{"formula": "LuMoO4F", "sg": "No. 14", "case": "(10-2) surface plane", "xc": "DFT (r2SCAN)", "surface energy [J/m2]": 0.50}
{"formula": "Na2MgMn2P2F2", "sg": "Cmce", "case": "(010) surface", "xc": "DFT (r2SCAN)", "surface energy [J/m2]": 1.18}
{"formula": "Ni2Pd4Te", "sg": "P4/mmm", "case": "u: 8.5, double counting: fixed, bands: pbesol, kelvin: 600", "xc": "PBEsol+DMFT at 600 K with U = 8.5 eV and a fixed double counting", "spectral weight on magnetic ions normalised to the total at the poorer edge of the DMFT energy gap, assigned 0 if there is no gap or a broad band sets it [%]": 0.00}
{"formula": "Ag2SeO3", "sg": "P21/c", "case": "(012) surface", "xc": "r2SCAN+rVV10", "surface energy [J/m2]": 0.51}
{"formula": "L12 TiNi3", "xc": "DFT (r2SCAN)", "net magnetic moment μ [μB/atom]": 0.00}
{"formula": "LuSc3O6", "sg": "No. 146", "xc": "DFT (r2SCAN)", "theoretical smallest direct gap [eV]": 4.90}
{"formula": "CuHfVO5", "sg": "No. 14", "xc": "DFT (r2SCAN)", "theoretical electronic band gap [eV]": 0.64}
{"formula": "ScMoO4", "sg": "No. 60", "xc": "r2SCAN+U", "B_0 [GPa]": 184}
{"formula": "LaPdBi", "sg": "No. 186", "xc": "DFT (r2SCAN)", "B_0 [GPa]": 74}
{"formula": "Cu2MgO4", "sg": "No. 227", "xc": "hybrid DFT (HSE06)", "theoretical smallest direct gap [eV]": 2.47}
{"formula": "CeLu2MgN4", "sg": "No. 65", "xc": "DFT (r2SCAN)", "B_0 [GPa]": 163}
{"formula": "V2Mn2C3", "sg": "No. 166", "xc": "DFT (r2SCAN)", "B_0 [GPa]": 233}
{"formula": "U4Co3Ni", "sg": "No. 25", "xc": "derived from the RPA on the volume (on r2SCAN's orbitals)", "RPA mass density [g/cm^3]": 14.62}
{"formula": "CrZn3P4", "sg": "P21/c", "xc": "r2SCAN+rVV10", "E_form [eV/atom]": -0.28}
{"formula": "RbInGeCl6", "sg": "No. 14", "xc": "DFT (r2SCAN)", "density [g/cm^3]": 3.03, "energy relative to competing phases [meV/atom]": 19, "cohesive energy [eV/atom]": 3.09}
{"formula": "Ni2Cu3", "sg": "No. 166", "case": "u: 8.5, bands: pbesol", "xc": "PBEsol+Gutzwiller with U = 8.5 eV", "mass enhancement in the Gutzwiller approximation": 1.00, "γ per f.u. (Gutzwiller) [mJ/(mol K²)]": 3.8, "RMS local magnetic moment along one axis on the most magnetic site (Gutzwiller approximation) [μ_B]": 0.54}
{"formula": "Ba2Y2S5", "sg": "Cmcm", "xc": "DFT (r2SCAN)", "theoretical electronic band gap [eV]": 1.90}
{"formula": "CdCoS2", "sg": "R3m", "xc": "hybrid DFT (HSE06)", "theoretical electronic band gap [eV]": 2.74}
{"formula": "Sr5Ni6C4", "sg": "No. 12", "xc": "DFT (r2SCAN)", "net magnetic moment μ [μB/atom]": 0.00}
{"formula": "TcNiSi2", "sg": "No. 72", "xc": "DFT (r2SCAN)", "net magnetic moment μ [μB/atom]": 0.00}
{"formula": "Sc5Ti10N18", "sg": "No. 12", "xc": "DFT (r2SCAN)", "net magnetic moment μ [μB/atom]": 0.00}
{"formula": "chalcopyrite MgSiN2", "expt.": "MgSiN2 (Pna21): band gap 5.6 eV (X-ray emission and absorption)", "xc": "DFT (r2SCAN)", "theoretical electronic band gap [eV]": 4.05}
{"formula": "Co3Pt", "sg": "No. 221", "case": "u: 4.0, double counting: fixed, bands: r2scan, kelvin: 600", "xc": "r2SCAN+DMFT at 600 K with U = 4 eV and a fixed double counting, paramagnetic", "charge gap of the paramagnetic DMFT solution [eV]": 0.0, "maximum single-axis long-lived local moment of the paramagnetic phase from DMFT [μ_B]": 0.61, "largest equal-time local moment ⟨m_z²⟩^(1/2) from dynamical mean-field theory (DMFT) [μ_B]": 1.57}
{"formula": "SrNi4Si", "sg": "No. 62", "xc": "DFT (r2SCAN)", "density [g/cm^3]": 6.47, "energy relative to competing phases [meV/atom]": 89, "cohesive energy [eV/atom]": 4.43, "density of states at the Fermi energy [per eV per atom]": 0.77}
{"formula": "HgGeSb2", "sg": "No. 122", "xc": "G0W0 from HSE06 with spin-orbit coupling", "E_inv (G0W0, negative for inverted bands) [eV]": -0.90, "G0W0 class margin [eV]": 0.14, "lasting inversion energy from one-shot GW [eV]": -0.14}
{"formula": "Nb4MnC2", "sg": "No. 63", "case": "double counting: fixed, bands: pbesol, kelvin: 600", "xc": "PBEsol+DMFT at 600 K with a fixed double counting", "spectral weight on magnetic ions normalised to the total at the poorer edge of the DMFT energy gap, assigned 0 if there is no gap or a broad band sets it [%]": 0.00}
{"formula": "Li2FeO3", "sg": "No. 12", "xc": "r2SCAN+U", "density [g/cm^3]": 3.88, "energy relative to competing phases [meV/atom]": 24}
{"formula": "CaSeO3", "sg": "No. 161", "xc": "r2SCAN+U", "V/N [Å^3/atom]": 14.6}
{"formula": "SrMnN2", "sg": "No. 14", "xc": "DFT (r2SCAN)", "net magnetic moment μ [μB/atom]": 0.00}
{"formula": "Fe2TaAl", "sg": "No. 8", "xc": "DFT (r2SCAN)", "E_form [eV/atom]": -0.20}
{"formula": "α-Fe2O(PO4)", "xc": "r2SCAN+U", "B_0 [GPa]": 139}
{"formula": "Mg3B2N4", "sg": "No. 68", "xc": "DFT (r2SCAN)", "net magnetic moment μ [μB/atom]": 0.00}